Computed values

1. Al4NPAs2 (P3m1): GFN1-xTB (tight binding) bulk modulus 72 GPa
2. NbMo4PtAl2 (Pm): mBEEF volume 15 Å³/atom
3. YGe2 (Cmcm): BEEF-vdW density of states within about 0.2 eV of the Fermi level 0.445 states/eV per atom
4. Ga2SeS (Cm), -3% uniaxial strain along [100], other dimensions held: r²SCAN+D3(BJ) energy relative to the unstrained cell 8.348 meV/atom, uniaxial stress, positive in tension -3.727 GPa
5. BiSbTe (Pnma): vdW-DF2 hole mass (harmonic mean over directions) 0.204 m_e, shear modulus (Hill average) 8.62 GPa, Young's modulus (Hill average) 22.03 GPa, Poisson's ratio (Hill average) 0.277, longitudinal speed of sound in a polycrystal 2.102 km/s
6. MnFe2Si3 (Cmmm), on the lattice of MnFe2Ge3: HSE density of states within about 0.2 eV of the Fermi level 0.323 states/eV per atom, spin polarisation near the Fermi level 2.82 %, largest spin moment on one atom 3.702 μB
7. ZnTiCl6 (Fm-3m): r²SCAN (remark: doubtful) mean electron effective mass 2.24 m_e
8. AuAlTiSe4 (I-4): HSE formation energy -0.8 eV/atom
9. V2ReS4Se2 (P3m1): rVV10 density of states within about 0.2 eV of the Fermi level 0.705 states/eV per atom, spin polarisation near the Fermi level -34.97 %, largest spin moment on one atom 0.755 μB
10. C3H8ClNO4 (P21/c), at 1 GPa: SCAN+rVV10 mean electron effective mass 1.24 m_e
11. Cr2Ga2Se5 (P-3m1): BEEF-vdW density of states within about 0.2 eV of the Fermi level 0.400 states/eV per atom, largest spin moment on one atom 3.683 μB
12. CaBi2O6 (P-31m): HSE hole mass (harmonic mean over directions) 3.861 m_e
13. MgHg2Zn3Se6 (Pmm2): GGA-PBEsol onset of strong absorption (10 per μm) 2.005 eV, reflectance at 589 nm 32.29 %, refractive index at 589 nm 3.485, extinction coefficient at 589 nm 0.687, refractive index at 193 nm 2.198, extinction coefficient at 193 nm 1.784
14. Ta5Se4 (I4/m): HSE12s volume 18 Å³/atom
15. MgTlAlTe4 (I-4): DFT-LDA bulk modulus 33 GPa
16. Ta4Os2NiPdSn4 (I-4), +3% biaxial strain in the (001) plane: r²SCAN+rVV10 (remark: doubtful) mean electron effective mass 0.83 m_e